Simulation summary

* Sr2Bi3 [Pnna], (100) surface: r2SCAN meta-GGA surface energy per unit area 0.4 J m-2
* Zr3Ga2 [P4/mbm], (001) face: r2SCAN meta-GGA surface energy per unit area 2.0 J m-2
* AlB2-type NbB2 [P6/mmm], (10-11) surface: r2SCAN meta-GGA surface energy per unit area 1.8 J m-2
* In3AsS2 [Pmma], (100) face: r2SCAN meta-GGA surface energy per unit area 0.4 J m-2